Calculated properties

Rb3WO3F3 [R3], H substituting for O, 1 in 9; r2SCAN+rVV10; M_tot per cell: 1 Bohr magnetons
SrCa2LaIr [P2/m], Rh substituting for Ir, 1 in 6; BEEF-vdW; electronic density of states near the Fermi level (within about 0.4 eV): 0.778 states/eV per atom
V15Ru [Pm-3m], neutral vanadium-site vacancy (site 4 of 4), 32-atom cell, Ru-rich; r2SCAN+SOC; defect formation enthalpy ΔH_f: 2.73 eV
BiBO3 [P2_1/c]; GGA-PBEsol; E_f: -1.90 eV per atom
Hf2TaS3Te3, atomically thin sheet; r2SCAN-L (remark: doubtful); E_vac − E_F: 4.60 eV
Sc2TeSeCl2 [C2/c]; SG4 (remark: doubtful); direction-averaged hole mass m_h (harmonic mean): 0.424 m0
La4Zn3Si5 [P-6m2], Hg substituting for Zn (site 2 of 2), 1 in 9; HSE06 hybrid DFT; substitution energy: 0.30 eV
Ru2CoAl3 [I4/mmm]; r2SCAN meta-GGA; electronic density of states near the Fermi level (within about 0.4 eV): 0.635 states/eV per atom
WMo2S3Se3 [P3m1], Ta substituting for Mo (next to 3 S and 3 Se), 1 in 8; vdW-DF2 (remark: doubtful: it includes the strain energy of another functional's geometry); substitution energy: -0.67 eV
SrBi2O6 [P-31m], Ru substituting for Bi, 6.25% Ru; GGA-PBEsol; M_tot per cell: 3 Bohr magnetons; highest spin magnetic moment among all atomic sites: 1.402 Bohr magnetons
(10-10) CrRh2 surface [P6_3/mmc], 6.9 Å film; r2SCAN meta-GGA (remark: doubtful); electronic density of states near the Fermi level (within about 0.2 eV): 1.070 states/eV per atom; spin polarization P close to the Fermi level: 8.70 %; highest spin magnetic moment among all atomic sites: 3.141 Bohr magnetons
Ba3YHf2O9 [P-3m1], neutral Ba-site vacancy (site 1 of 2), 30-atom cell; MVS; electronic density of states near the Fermi level (within about 0.4 eV): 0.834 states/eV per atom
Ti3Pt [Pm-3n]; HSE06 hybrid DFT; electronic density of states near the Fermi level (within about 0.4 eV): 0.860 states/eV per atom; G_H: 46.13 GPa; VRH-averaged elastic modulus E: 127.3 GPa; elastic stiffness coefficient c11: 250.0 GPa; elastic stiffness coefficient c12: 139.0 GPa; elastic stiffness coefficient c44: 40.76 GPa
Co7Al [Fm-3m], neutral Al-site vacancy, 32-atom cell; DFT-LDA; electronic density of states near the Fermi level (within about 0.4 eV): 1.507 states/eV per atom; spin polarization P close to the Fermi level: -50.47 %; M_tot per cell: 39.7 Bohr magnetons; highest spin magnetic moment among all atomic sites: 1.528 Bohr magnetons
Fe3Pt [Pm-3n], neutral Fe-site vacancy, 32-atom cell; r2SCAN meta-GGA; electronic density of states near the Fermi level (within about 0.4 eV): 0.511 states/eV per atom; spin polarization P close to the Fermi level: -48.73 %; M_tot per cell: 71.57 Bohr magnetons; highest spin magnetic moment among all atomic sites: 3.231 Bohr magnetons
MgLa2Ir3Ge4 [P-4m2], In substituting for Mg, 1 in 4; HSE06 hybrid DFT; electronic density of states near the Fermi level (within about 0.4 eV): 0.438 states/eV per atom